Calculated properties

When SiH₃(NiPr₂) adsorbed on bare wurtzite-phase ZnO(10-10) (coverage 0.75 per nm², reacted: split into SiC6H16N (on O and Zn) and H (on Zn), 1 Si-H bond opened) is calculated with HSE06-D3//r²SCAN+rVV10 (remark: not checked against measurements; other products may be lower), the reactive adsorption energy from the gas (negative if exothermic) is -2.56 eV.

We ran RPBE-D3//r²SCAN+rVV10 on acetic acid adsorbed on hydroxylated monoclinic ZrO2(-111), with 2.3 terminal OH, 2.3 bridging OH and 2.3 H2O per nm² (coverage 0.75 per nm², reacted: split into C2H3O2 (on Zr) and H (on O), 1 O-H bond opened) (remark: not checked against measurements; other products may be lower) and found that its reactive adsorption energy from the gas (negative if exothermic) is -1.36 eV.